crystal; symmetry; case; functional; remark; ⁹¹Zr Fermi contact term A_iso [MHz]
monoclinic ZrO2; P21/c; Si on Zr's site next to Si on Zr's site, charge -1, spin 1/2, about C1 symmetry, nucleus: Zr with 7 O at 2.08 to 2.46 Å, with the most spin; PBEsol on HSE06 geometries; "hardly checked against measurements for such a metal; this charge is never the stable one; much of the isotropic part may be the PAW potential's error; the isotropic part is numerically unsure by about 3 MHz; the orbital term is left out, and may be large; the isotropic part lacks core polarization"; 35.5